{"formula": "a shorted capacitor of wurtzite Al0.67Sc0.33N (0001) between Pt(111) electrodes", "case": "8 cation planes thick, ordered alloy with zigzag chains of the rarer cation, fcc Pt strained to fit the film, abrupt single-domain model, with 1 N removed and 1 O added for each outermost cation at its top interface, polarized away from the top interface, at the interface that the polarization points toward", "xc": "r²SCAN+rVV10", "remark": "not checked against measurements", "areal density of contacts from the film's Al to the electrode's Pt [per nm²]": 10.9, "shortest length of contacts from the film's Al to the electrode's Pt [Å]": 2.51, "mean length of contacts from the film's Al to the electrode's Pt [Å]": 2.70, "areal density of contacts from the film's Sc to the electrode's Pt [per nm²]": 14.5, "shortest length of contacts from the film's Sc to the electrode's Pt [Å]": 2.68, "mean length of contacts from the film's Sc to the electrode's Pt [Å]": 3.13}